compound & case & functional & remark & electron trapping cross-section at room temperature, direct multiphonon mechanism, trap charge +2 before capture [cm²] \\
\hline
monoclinic HfO₂ & Cu interstitial, N↑ − N↓ equivalent to 1 μB at q = +2 and 0 μB at q = +1 & r2SCAN + one-dimensional multiphonon theory with HSE06 coupling & one vibration describes it poorly; other routes probably dominate; depends on where the coupling is taken; such values missed their lab check badly, and real capture can be far faster & 7.6e-21 \\